zinc-blende Si₀.₅Ge₀.₅ (space group F4̄3m, no. 216), Ge self-interstitial, an ordered alloy, charge 0, atom: Ge with 3 Ge at 2.43 to 2.63 Å and 4 Si at 2.49 to 2.92 Å, part of the defect / r2SCAN ΔSCF (remark: such values missed their lab check; metastable, as the same atoms form a lower defect; one k-point can split like atoms by about 0.3 eV) / core-level Ge 2p binding-energy shift (relative to the perfect crystal): -0.08 eV / initial-state part of the Ge 2p shift (relative to the perfect crystal): 0.08 eV / final-state (screening) part of the Ge 2p shift (relative to the perfect crystal): -0.16 eV
diamond-cubic Ge (space group Fd-3m), Sb on Ge's site, at the measured lattice, charge +1, atom: Ge with 3 Ge at 2.44 to 2.45 Å and 1 Sb at 2.62 Å, 2.6 Å from the defect / PBEsol ΔSCF on r2SCAN geometries (remark: such values missed their lab check; one k-point can split like atoms by about 0.3 eV) / core-level Ge 2p binding-energy shift (relative to the perfect crystal): 0.39 eV